Computed values

When an O atom (neighbours Zn at 1.91 Å (which has 4 O), Zn at 1.95 Å (3 O), Zn at 2.05 Å (4 O), In at 2.23 Å (5 O); 2.68 Å from the defect) at an O vacancy (charge 0; the missing O was bonded to 2 In, 1 Ga and 1 Zn; nearest metals Ga at 1.6 Å, In at 1.9 Å, Zn at 2.0 Å, In at 2.3 Å and In at 3.6 Å) in amorphous InGaZnO4 generated with a cooling rate of 270 K/ps is calculated with LAK on r²SCAN geometries (remark: such values missed their lab check; a learned potential made the glass), the quadrupole coupling C_Q of ¹⁷O is 2.48 MHz and the field-gradient asymmetry η is 0.23.